DFT results

According to SevenNet-l3i5 (machine-learned potential), Al₅GaPAs₅ [#156] ((0001)-plane biaxial strain: -2.25%) has a volume per atom of 18.0 Å^3/atom.

At the GGA-PBEsol level, Ni₂CaP₂ [#139] (uniaxial strain ∥ [001]: +2.4%) shows a volume per atom of 14.0 Å^3/atom.

At the GGA-PBEsol level, inverse Heusler CoMn₂Ge (uniaxial strain ∥ [001]: -0.5%) (remark: doubtful) shows a volume per atom of 11.3 Å^3/atom.

According to GGA-PBEsol, AuAlTe2 [P3m1] (-3.6% biaxial strain in the (0001) plane) has a volume per atom of 29.0 Å^3/atom.